Simulation summary

LAK on r2SCAN geometries predicts that a Zn atom (bonded to 4 O; 2.66 Å from the defect) at interstitial H (charge +1; as a hydroxyl; nearest metals Zn at 2.2 Å, Zn at 2.3 Å, Zn at 2.5 Å, Zn at 2.7 Å and Zn at 2.7 Å) in amorphous indium zinc oxide with an atomic In:Zn ratio of 1:3 (remark: such values missed their lab check; a learned potential made the glass) has a C_Q(⁶⁷Zn) of 21.7 MHz. LAK on r2SCAN geometries gives a Zn atom (bonded to 4 O at 1.92 to 2.05 Å) in amorphous indium zinc oxide with an atomic In:Zn ratio of 1:2 (defect-free, quenched sample 6) (remark: such values missed their lab check; a learned potential made the glass; the sign means little, as η is near 1) a C_Q(⁶⁷Zn) of 16.2 MHz. LAK on r2SCAN geometries gives a Zn atom (bonded to 4 O at 1.89 to 2.01 Å) in amorphous gallium zinc oxide with an atomic Ga:Zn ratio of 1:1 (defect-free, quenched sample 3) (remark: such values missed their lab check; a learned potential made the glass) a C_Q(⁶⁷Zn) of -18.7 MHz. r2SCAN with semicore states predicts that a Zn atom (bonded to 4 O at 1.96 to 2.01 Å) in amorphous indium zinc oxide with an atomic In:Zn ratio of 1:5 (defect-free, quenched sample 6) (remark: such values missed their lab check; a learned potential made the glass) has a C_Q(⁶⁷Zn) of 14.7 MHz. LAK on r2SCAN geometries gives a Zn atom (bonded to 4 O; 3.38 Å from the defect) at interstitial H (charge -1; as H on metal; nearest metals Ga at 1.6 Å, Zn at 2.9 Å, Zn at 3.1 Å, Ga at 3.2 Å and Zn at 3.4 Å) in amorphous gallium zinc oxide with an atomic Ga:Zn ratio of 1:2 (remark: such values missed their lab check; a learned potential made the glass; usually not the lowest form at this charge) a C_Q(⁶⁷Zn) of 12.7 MHz. HSE06 on r2SCAN geometries predicts that a Zn atom (bonded to 4 O; 2.43 Å from the defect) at an O vacancy holding two H (charge +2; as one H on metal and a hydroxyl; the missing O was bonded to 1 Ga and 3 Zn; nearest metals Ga at 1.7 Å, Zn at 2.1 Å, Zn at 2.1 Å, Zn at 2.3 Å and Zn at 3.4 Å) in amorphous Ga-Zn oxide (Ga:Zn = 1:5) (remark: such values missed their lab check; a learned potential made the glass) has a C_Q(⁶⁷Zn) of 18.5 MHz. LAK on r2SCAN geometries predicts that a Zn atom (bonded to 4 O at 1.89 to 2.03 Å) in In-Ga-Zn oxide (amorphous, 1:3:6 metal atomic ratio) (defect-free, quenched sample 7) (remark: such values missed their lab check; a learned potential made the glass) has a C_Q(⁶⁷Zn) of -19.2 MHz. HSE06 on r2SCAN geometries predicts that a Zn atom (bonded to 4 O; 2.88 Å from the defect) at an O vacancy (charge +2; the missing O was bonded to 2 In and 2 Zn; nearest metals In at 2.2 Å, Zn at 2.3 Å, Zn at 2.5 Å, In at 2.7 Å and Zn at 2.9 Å) in amorphous indium zinc oxide with an atomic In:Zn ratio of 1:1 (remark: such values missed their lab check; a learned potential made the glass; includes a lasting rearrangement of the glass) has a C_Q(⁶⁷Zn) of 21.3 MHz. r2SCAN meta-GGA predicts that a Zn atom (bonded to 4 O; 2.51 Å from the defect) at an O vacancy holding two H (charge +2; as one H on metal and a hydroxyl; the missing O was bonded to 2 Ga and 2 Zn; nearest metals Ga at 1.9 Å, Zn at 1.9 Å, Ga at 2.4 Å, Zn at 2.5 Å and Zn at 3.3 Å) in amorphous gallium zinc oxide with an atomic Ga:Zn ratio of 2:1 (remark: such values missed their lab check; a learned potential made the glass) has a C_Q(⁶⁷Zn) of -20.8 MHz and an electric field gradient asymmetry parameter of 0.66.